First-principles data

[LAK on r2SCAN geometries] molybdenum-doped In2O3 (Ia-3) containing 9.5×10²⁰ cm⁻³ of substitutional Mo_In (3.12% of that sublattice), periodic array of neutral dopants, site beside 6 O, at the undoped r2SCAN lattice, site symmetry -3, no spin-orbit coupling (remark: not checked against measurements; another form is close in energy, and other methods may prefer it; dopant states pin the Fermi level, so the carrier count is an estimate): electron–dopant coupling strength (RMS matrix element × cell volume, Δk = 0.62 Å⁻¹, 1.21 eV from the CB edge) = 61 eV Å³
[TASK on r2SCAN geometries] AlN (P63mc) with S on 1.39% of the N sites (6.7×10²⁰ cm⁻³), periodic array of neutral dopants, at the undoped r2SCAN lattice, site symmetry m, no spin-orbit coupling (remark: not checked against measurements): electron–dopant coupling strength (RMS matrix element × cell volume, Δk = 0.42 Å⁻¹, 0.50 eV from the CB edge) = 98 eV Å³
[LAK on r2SCAN geometries] α-Ga2O3 (R-3c) containing 1.3×10²¹ cm⁻³ substitutional Al on Ga sites (3.12% site fraction), periodic array of neutral dopants, at the undoped r2SCAN lattice, no spin-orbit coupling (remark: not checked against measurements): electron–dopant coupling strength (RMS matrix element × cell volume, Δk = 0.70 Å⁻¹, 1.31 eV from the CB edge) = 27 eV Å³
[HSE06 on r2SCAN geometries] nitrogen-doped InAs (F-43m) with a dopant concentration of 5.6×10²⁰ atoms/cm³ (3.12% of the arsenic replaced), periodic array of neutral dopants, at the undoped r2SCAN+rVV10 lattice, no spin-orbit coupling (remark: not checked against measurements): electron–dopant coupling strength (RMS matrix element × cell volume, Δk = 0.90 Å⁻¹, 1.27 eV from the CB edge) = 350 eV Å³
[r²SCAN] In2O3 (Ia-3) with Se on 2.08% of the O sites (9.5×10²⁰ cm⁻³), periodic array of neutral dopants, at the undoped r2SCAN lattice, no spin-orbit coupling (remark: not checked against measurements): electron–dopant coupling strength (RMS matrix element × cell volume, Δk = 0.62 Å⁻¹, 1.21 eV from the CB edge) = 22 eV Å³
[TASK on r2SCAN geometries] InN (P63mc) with Se on 2.78% of the N sites (8.9×10²⁰ cm⁻³), periodic array of neutral dopants, at the undoped r2SCAN lattice, no spin-orbit coupling (remark: not checked against measurements): electron–dopant coupling strength (RMS matrix element × cell volume, Δk = 0.55 Å⁻¹, 1.44 eV from the CB edge) = 43 eV Å³